{"compound": "SnGaCo", "space_group": "F-43m, cubic", "method": "PBEsol", "formation enthalpy [eV atom⁻¹]": -0.15}
{"compound": "Ti3VSi2Ge2", "space_group": "Pmmm, orthorhombic", "method": "PBEsol", "formation enthalpy [eV atom⁻¹]": -0.48}
{"compound": "AlGaIn4N6", "space_group": "P3m1, trigonal", "method": "PBEsol", "formation enthalpy [eV atom⁻¹]": -0.26}
{"compound": "SbGa3NAs3", "space_group": "Pm, monoclinic", "method": "HSE06", "formation enthalpy [eV atom⁻¹]": -0.05}